Calculated properties

CuZnGaSe3 (space group Cm)
functional: r2SCAN+rVV10
bulk modulus: 71 GPa